At the DFT-PBE level, Ir2Pd2GeSi (P3m1) shows an average DOS within approximately ±0.2 eV of the Fermi level of 0.532 states/eV per atom.
According to LAK, tantalum chromium aluminum carbide (TaCrAlC) (P-3m1) (at 15 GPa) has an average DOS within approximately ±0.2 eV of the Fermi level of 0.295 states/eV per atom.
At the DFT-PBEsol level, aluminum tungsten nitride (AlWN2) (R-3m) shows an average DOS within approximately ±0.2 eV of the Fermi level of 0.246 states/eV per atom and an avg. Fermi velocity vF of 6.876 10⁵ m/s.
According to PW91, MnPtNi6 (P4/mmm) has an average DOS within approximately ±0.2 eV of the Fermi level of 1.532 states/eV per atom, a spin polarization near EF of -28.98 % and a largest local magnetic moment (spin contribution) of 2.977 μ_B.
At the revTPSS level, barium zirconium indium carbide (Ba3Zr3In2C2) (P-4m2) shows an average DOS within approximately ±0.2 eV of the Fermi level of 0.570 states/eV per atom.
According to SCAN, omega-zirconium (P6/mmm) has an average DOS within approximately ±0.2 eV of the Fermi level of 0.928 states/eV per atom and an avg. Fermi velocity vF of 3.401 10⁵ m/s.
According to DFT-r2SCAN, beta-AgMgSb has an average DOS within approximately ±0.2 eV of the Fermi level of 0.267 states/eV per atom.
At the DFT-PBE level, an ultrathin sheet of molybdenum rhenium selenide (MoReSe4) shows an average DOS within approximately ±0.2 eV of the Fermi level of 0.476 states/eV per atom.
At the DFT-PBEsol level, TaSi2C3 (P3m1) (-1.5% uniaxial strain along [0001]) shows an average DOS within approximately ±0.2 eV of the Fermi level of 0.379 states/eV per atom, a strain energy Es of 3.251 meV/atom and a uniaxial stress (+ tensile, − compressive) of -6.044 GPa.
According to DFT-r2SCAN, the V-W compound VW3 (Cmmm) (+0.5% biaxial strain in the (001) plane) has an average DOS within approximately ±0.2 eV of the Fermi level of 0.457 states/eV per atom.
At the DFT (LDA) level, rocksalt lanthanum monoselenide (Fm-3m) shows an average DOS within approximately ±0.2 eV of the Fermi level of 0.501 states/eV per atom, an avg. Fermi velocity vF of 8.415 10⁵ m/s, a modulus of rigidity (Hill average) of 32.28 GPa, an E_Hill of 85.80 GPa, a c11 of 208.2 GPa and a c12 of 21.34 GPa.
According to DFT-PBEsol, SnHg3S3Te (Pmm2) has an average DOS within approximately ±0.2 eV of the Fermi level of 0.254 states/eV per atom.
According to DFT-PBEsol, hcp Fe (P63/mmc) (+2.25% biaxial strain in the (10-10) plane, other dimensions held) (remark: doubtful) has an average DOS within approximately ±0.2 eV of the Fermi level of 1.348 states/eV per atom and an avg. Fermi velocity vF of 3.425 10⁵ m/s.
According to DFT-r2SCAN, IrRuGeSi (Pmn2_1) has an average DOS within approximately ±0.2 eV of the Fermi level of 0.255 states/eV per atom.
At the RPBE level, NiPtAsI (P3m1) shows an average DOS within approximately ±0.2 eV of the Fermi level of 0.621 states/eV per atom and an avg. Fermi velocity vF of 3.394 10⁵ m/s.
According to DFT (LDA), ordered In0.8Ga0.2Bi (R3m) (on the lattice of In4GaSb5) (remark: doubtful) has an average DOS within approximately ±0.2 eV of the Fermi level of 0.096 states/eV per atom.